DFT results

| formula | theory | remark | result |
|---|---|---|---|
| a-HfSiO4 with a largely disordered IrSc metal gate, with 4.5 interfacial O atoms per nm² | r2SCAN | a learned potential made the glass; this method failed its lab check | gate electrode EWF 4.039 eV |
| RuTi on amorphous SiO2 | r2SCAN | a learned potential made the glass | gate electrode EWF 3.940 eV; work function of the separated electrode 3.559 eV |
| a-ZrO2 with a largely disordered Pb3Ti metal gate | r2SCAN | a learned potential made the glass; this method failed its lab check | gate electrode EWF 3.977 eV |
| a-ZrO2 with a crystalline AlCr metal gate, with 2 interfacial O atoms per nm² | r2SCAN | a learned potential made the glass; this method failed its lab check | gate electrode EWF 3.741 eV |
| largely disordered Lu on amorphous HfSiO4 with 7 O/nm² between them | r2SCAN | a learned potential made the glass; this method failed its lab check | gate electrode EWF 3.533 eV |
| a-ZrO2 with a crystalline Pt3Ta metal gate, with 7 interfacial O atoms per nm² | r2SCAN | a learned potential made the glass; this method failed its lab check | gate electrode EWF 5.387 eV |
| largely disordered BeNb on amorphous HfO2 with 4.5 O/nm² between them | r2SCAN | a learned potential made the glass; this method failed its lab check | gate electrode EWF 3.834 eV |
| crystalline Zr3TiC4 on amorphous Al2O3 with 2 O/nm² between them | r2SCAN | a learned potential made the glass; this method failed its lab check | gate electrode EWF 3.450 eV |
| a-ZrO2 with a crystalline Zr3Mo metal gate, with 4.5 interfacial O atoms per nm² | r2SCAN | a learned potential made the glass; this method failed its lab check | gate electrode EWF 3.532 eV |
| crystalline TiYC2 on amorphous ZrO2 | r2SCAN | a learned potential made the glass; this method failed its lab check | gate electrode EWF 3.595 eV |
| crystalline MoZrC2 on amorphous HfO2 with 4.5 O/nm² between them | r2SCAN | a learned potential made the glass; this method failed its lab check | gate electrode EWF 3.877 eV |
| Al3Ag on amorphous HfSiO4 | r2SCAN | a learned potential made the glass; this method failed a lab check: effective work function on HfO₂ | gate electrode EWF 3.844 eV |